Computed values

Within PBEsol, hexagonal Mo2P3 (space group P-6m2) is found to have a density of states within about 0.4 eV of the Fermi level of 0.222 states/eV per atom.
Within rev-vdW-DF2, orthorhombic ZrPd2Si2 (space group Cmc2_1) is found to have a density of states within about 0.4 eV of the Fermi level of 0.407 states/eV per atom.
Within HSE06, Ba4Ag3Cu (space group Pmm2) is found to have a density of states within about 0.4 eV of the Fermi level of 0.628 states/eV per atom.
C substituting for N (site 2 of 8) in trigonal Hf3Zr4TiN8 (space group P3m1) (4.17% C) was studied in OFR2, where its density of states within about 0.4 eV of the Fermi level equals 0.277 states/eV per atom.
Within rev-vdW-DF2, Bi substituting for Ge in Hf2Ge (space group I4/mcm) (1 in 8) is found to have a density of states within about 0.4 eV of the Fermi level of 0.415 states/eV per atom.
Within optB88-vdW, Co substituting for Ir in tetragonal Ca3Ir4Si4 (space group I-42m) (1 in 12) is found to have a density of states within about 0.4 eV of the Fermi level of 0.400 states/eV per atom.
Within PBEsol, Al substituting for Fe (next to 3 Co, 10 Fe and 1 Ge) in rhombohedral Fe6CoGe (space group R-3m) (1 in 24) is found to have a density of states within about 0.4 eV of the Fermi level of 0.796 states/eV per atom, a spin polarisation near the Fermi level of -19.83 %, a net spin moment of the cell of 56.54 μB and a largest spin moment on one atom of 2.389 μB.
Within optB88-vdW, Ti10VSb5 (space group C2) is found to have a density of states within about 0.4 eV of the Fermi level of 1.058 states/eV per atom.
Within HSEsol, P substituting for N (site 2 of 4) in trigonal ZrTi2N3 (space group P-3m1) (1 in 24) is found to have a density of states within about 0.4 eV of the Fermi level of 0.308 states/eV per atom.
A neutral W-on-Co antisite defect (next to 4 Al, 4 Co and 4 W) in tetragonal TiWCo3Al3 (space group P-4m2) (32-atom cell) was studied in r2SCAN, where its density of states within about 0.4 eV of the Fermi level equals 0.572 states/eV per atom, its spin polarisation near the Fermi level equals -26.36 %, its net spin moment of the cell equals 21.23 μB and its largest spin moment on one atom equals 1.820 μB.
Within TASK, a neutral Si interstitial in Sr3Pd3Si (space group P-1) (28-atom cell) is found to have a density of states within about 0.4 eV of the Fermi level of 0.401 states/eV per atom.
Within HSE06, Cu substituting for Co in TiVMoCo (space group P4mm) (1 in 8) is found to have a density of states within about 0.4 eV of the Fermi level of 0.502 states/eV per atom.
Within vdW-DF-cx, rhombohedral Bi4SeS2 (space group R-3m) is found to have a density of states within about 0.4 eV of the Fermi level of 0.205 states/eV per atom.
a (110)-oriented cubic NiBi2 surface (space group Pa-3) (4.6 Å film) was studied in r2SCAN+rVV10 (remark: doubtful: the average over energy may be far from the value at the Fermi level itself, and can even change the other way), where its density of states within about 0.4 eV of the Fermi level equals 0.530 states/eV per atom.
Within r2SCAN+SOC, a neutral missing Cu atom in rhombohedral MgSc4PtCu2 (space group R-3m) (32-atom cell) is found to have a density of states within about 0.4 eV of the Fermi level of 0.743 states/eV per atom.
Within HSE06, Hf substituting for V in VRu2Zn (space group P4/mmm) (12.5% Hf) is found to have a density of states within about 0.4 eV of the Fermi level of 0.529 states/eV per atom.
A neutral missing Mg atom (6-fold site) in rhombohedral MgV2O4 (space group R3m) (28-atom cell) was studied in HSE06, where its density of states within about 0.4 eV of the Fermi level equals 0.083 states/eV per atom, its spin polarisation near the Fermi level equals 100 %, its net spin moment of the cell equals 14 μB and its largest spin moment on one atom equals 1.626 μB.
Sn substituting for Ru in B2 RuAl (1 in 16) was studied in HISS, where its density of states within about 0.4 eV of the Fermi level equals 0.335 states/eV per atom.
CaMo6S8 (space group R-3) was studied in LDA, where its density of states within about 0.4 eV of the Fermi level equals 0.543 states/eV per atom.
Hf substituting for Nb in NbS (space group P-3m1) (1 in 18) was studied in GFN1-xTB (tight binding), where its density of states within about 0.4 eV of the Fermi level equals 1.628 states/eV per atom.
Au substituting for Co in fct CoPt (1 in 16) was studied in r2SCAN+rVV10 (remark: doubtful: the cells may be in different spin or electronic states, so their differences needn't come from the stated change), where its density of states within about 0.4 eV of the Fermi level equals 0.734 states/eV per atom and its spin polarisation near the Fermi level equals -58.41 %.
rhombohedral Sr3Pd7In2 (space group R-3m) was studied in HSE06, where its density of states within about 0.4 eV of the Fermi level equals 0.350 states/eV per atom.
Within SCAN+rVV10, trigonal HfMoN (space group P3m1) is found to have a density of states within about 0.4 eV of the Fermi level of 0.348 states/eV per atom.
Pt substituting for S (site 2 of 3) in triclinic Cu2C3S3 (space group P-1) (1 in 12) was studied in PBEsol, where its density of states within about 0.4 eV of the Fermi level equals 0.253 states/eV per atom.
Within r2SCAN+SOC, a neutral Sr-on-Al antisite in Sr3NbAl2O9 (space group P-3m1) (45-atom cell) (remark: doubtful: this method may have relaxed the cell to another structure than the given one) is found to have a density of states within about 0.4 eV of the Fermi level of 0.184 states/eV per atom.
Within MS0, orthorhombic PtSi is found to have a density of states within about 0.4 eV of the Fermi level of 0.236 states/eV per atom.
Ta substituting for Mo in Cr3Si-type Mo3Si (1 in 24) was studied in vdW-DF2, where its density of states within about 0.4 eV of the Fermi level equals 0.489 states/eV per atom.
Bi substituting for Nb in L21 NbRu2Al (12.5% Bi) was studied in r2SCAN+SOC, where its density of states within about 0.4 eV of the Fermi level equals 0.068 states/eV per atom.
Pt substituting for Ni in monoclinic CaNi4Ga8 (space group C2/m) (1 in 8) was studied in BEEF-vdW, where its density of states within about 0.4 eV of the Fermi level equals 0.365 states/eV per atom.
A neutral Mo vacancy (next to 2 Mo, 5 Se and 1 Te) in Mo2Se3Te (space group Pm) (24-atom cell) was studied in r2SCAN, where its density of states within about 0.4 eV of the Fermi level equals 0.218 states/eV per atom.
Pt substituting for Pd in monoclinic PdCo3SiGe3 (space group Cm) (1 in 4) was studied in r2SCAN+SOC, where its density of states within about 0.4 eV of the Fermi level equals 0.518 states/eV per atom.
Na substituting for Sr (next to 4 Ag and 3 Ga) in monoclinic Sr2AgGa (space group P2_1/m) (1 in 16) was studied in r2SCAN, where its density of states within about 0.4 eV of the Fermi level equals 0.651 states/eV per atom.